When the band of the twist of SiH2 bonded to C and Ge (mixed with the rock of CH3 bonded to Si; one mode per cell) at the reacting site after the step SiH3CH3(g) → SiH2CH3* + H* (at the two atoms of one dimer (bare Si and bare Ge)) on bare Si(001)-2×1 (cell area 2.4 nm²) is calculated with rev-vdW-DF2 (remark: the product may have lower forms), the harm. freq. is 581 cm-1. We ran DFT (PBEsol) on the band of the Mo-Cl stretch of Cl bonded to Mo (mixed with the skeletal bend at Si bonded to four O; skeletal bend at Mo bonded to four Cl and two O; 2 modes per cell) at the reacting site before the step O-H* + O-MoCl4* → (O)2MoCl3* + HCl (earlier: MoCl5 binds at O-H and loses Cl as HCl) on a-SiO2 surface at a coverage of 4.1 OH/nm² (cell area 1.5 nm²) (remark: such values missed their lab check in r2SCAN+rVV10; one small patch, and a learned potential made the glass; less sure, as it couples to atoms that were held) and found that its intensity-weighted band center in the harmonic approximation is 429 cm-1.